First-principles data

formula & space group & system & functional & remark & result & expt. \\
\hline
In₂B₃N₃As₂ & R3m & - & rVV10 & - & volume 14 Å³/atom & - \\
ordered ZnZr₀.₅Ti₀.₅O₃ & C2/m & -1% biaxial strain in the (001) plane & DFT-PBEsol & - & conduction-band effective mass 1.13 mₑ & - \\
Ga₂NP & R3m & - & DFT (LDA) & - & volume 15 Å³/atom & - \\
Sc₂In₃AlN₆ & Fmmm & Fmmm order with 67% unlike pairs & DFT-PBE & - & formation energy -0.6 eV/atom & - \\
BaCoV₃O₈ & R-3m & - & DFT-r2SCAN & - & maximum atom-resolved spin moment 2.620 μB & - \\
Li2Cr2CS & P4mm & - & MACE-MPA-0 (machine-learned potential) & - & elastic constant C44 14.57 GPa; Poisson's ratio (Voigt–Reuss–Hill average) 0.297; polycrystalline P-wave velocity 5.025 km s⁻¹; transverse acoustic velocity v_T in polycrystalline form 2.700 km s⁻¹; Debye temperature from elastic constants 383.0 K & - \\
Li₂InSb & P4/mmm & - & PBE+D3(BJ) & without LO-TO splitting & highest optical phonon frequency at Γ 294 cm-1 & - \\
Mg₂HfSnO₆ & R3 & - & DFT-PBE & - & formation energy -2.6 eV/atom & - \\
potassium hydrogen fluoride (KHF₂) & I4/mcm & - & DFT (LDA) & - & a 5.462 Å; cell length c 6.507 Å; density 2.672 g/cm3; average nearest-neighbor distance 1.519 Å; shortest F–neighbor distance in the first coordination shell 1.143 Å; maximum distance from F to its first-shell neighbors 1.143 Å & a = 5.67, c = 6.81 Å (tetragonal), density 2.37 g/cm³ (tetragonal, 298 K) \\
Zr₂Mn₃P₃ & Ama2 & - & DFT-PBE & - & formation energy -0.6 eV/atom & - \\
ordered Mg₀.₅Cd₀.₅Ga₀.₅Al₁.₅O₄ & R3m & - & MACE-MPA-0 (machine-learned potential) & - & compression modulus 168 GPa & - \\
ordered CsAuBr₁.₅Cl₁.₅ & Fmm2 & - & DFT-PBEsol & - & theoretical energy gap 0.8 eV & - \\
ordered Si₀.₅Sn₀.₅ & Pmma & -2% uniaxial strain along [010] & GFN1-xTB (tight binding) & - & volume 27 Å³/atom & - \\
KNbO3 & Amm2 & - & HSE06@PBE & - & theoretical smallest direct gap 4.632 eV & - \\
PbSnS₃ & R3m & +2.4% biaxial strain in the (0001) plane & rev-vdW-DF2 & - & volume 25 Å³/atom & - \\
YZnIn & Imma & - & RPBE & doubtful: it includes the strain energy of another functional's geometry & formation energy -0.4 eV/atom & - \\
ordered MgGe₀.₅Si₀.₅N₂ & P2₁ & +1% biaxial strain in the (010) plane & PBE+D3 & - & conduction-band effective mass 0.30 mₑ & - \\
ordered Mg₀.₇₅Zn₀.₂₅O & Cmmm & -2.4% uniaxial strain along [010] & rigid-ion Morse (force field) & without LO-TO splitting & highest optical phonon frequency at Γ 717 cm-1 & - \\
zinc-blende hafnium monocarbide & F-43m & at 8 GPa & DFT-PBEsol & - & a 4.921 Å; density 10.62 g/cm3; average nearest-neighbor distance 2.131 Å; shortest Hf–neighbor distance in the first coordination shell 2.131 Å; maximum distance from Hf to its first-shell neighbors 2.131 Å; (V − V_0)/V_0 -4.383 % & HfC (Fm-3m) at ambient pressure: density 12.6 g/cm³ (theoretical density) \\
In2TeSe & R3m & - & DFT (LDA) & - & lowest Γ-point phonon frequency excluding acoustic modes (imaginary reported as negative) 36.38 cm-1 & - \\
ordered MgSn₀.₅Si₀.₅O₃ & R3 & - & DFT-r2SCAN & - & conduction-band effective mass 0.39 mₑ & - \\
barium chloride (BaCl₂) & Pnma & -2.25% biaxial strain in the (100) plane & MACE-MPA-0 (machine-learned potential) & - & energy difference ΔE with respect to the unstrained lattice 4.907 meV per atom; mean in-plane stress σ_∥ (positive = tensile) -1.180 GPa & - \\
GaAl₂NAs₂ & P3m1 & - & DFT-PBE & - & volume 19 Å³/atom & - \\
CdIn₂Se₂Te₂ & C2 & - & DFT-PBE & - & theoretical energy gap 0.7 eV & - \\
TiMoS₂Se₂ & P3m1 & - & PBE+D3(BJ) & - & a 3.287 Å; cell length c 24.35 Å; density 5.331 g/cm3; average nearest-neighbor distance 2.464 Å; shortest S–neighbor distance in the first coordination shell 2.393 Å; maximum distance from S to its first-shell neighbors 2.425 Å & - \\
nickel monosulfide (NiS) & Fm-3m & - & LAK & - & magnetization M 0.0 μB/atom & - \\
bixbyite indium sesquioxide & Ia-3 & - & SevenNet-l3i5+D3(BJ) (machine-learned potential) & - & formation energy -1.7 eV/atom & formation enthalpy -221.3 kcal/mol, or -1.919 eV/atom (298 K) \\
NbSiC2 & P3m1 & - & SevenNet-0 (machine-learned potential) & - & lowest Γ-point phonon frequency excluding acoustic modes (imaginary reported as negative) 59.24 cm-1 & - \\
AgNbP₂ & R-3m & - & DFT-PBEsol & - & formation energy -0.2 eV/atom & - \\
NbZn₂ & Fd-3m & - & WC & - & density of electronic states g(E) within roughly 0.2 eV on either side of the Fermi level 0.355 states/eV per atom & - \\
Ti₃SiS₈ & C2/m & - & DFT-PBEsol & - & density 3.344 g/cm3; average nearest-neighbor distance 2.327 Å; a 10.59 Å; lattice parameter b 6.777 Å; cell length c 5.925 Å; angle between the a and c axes of the conventional cell 90.62 ° & - \\
SrZrO₂Se & P4/mmm & - & DFT-PBEsol & - & theoretical smallest direct gap 2.211 eV & - \\